Computed values

- amorphous SiO₂ with 4.1 OH per 100 Å² of surface, (cyclopentadienyl)tris(dimethylamido)hafnium adsorbed on a full inhibitor layer of butanoic acid (bound by nPrCOOH + OH* → C4H7O2* + H2O; 3.4 per nm²), surface cell area 1.45 nm², p = 10 Pa: transition-state theory on rev-vdW-DF2//r²SCAN+rVV10 (remark: not checked against measurements; one patch of a glass that a learned potential made; the slab has a lower form; with estimated vibrations) lg θ_eq for molecular adsorption at 250 °C, with no reactions considered -8.6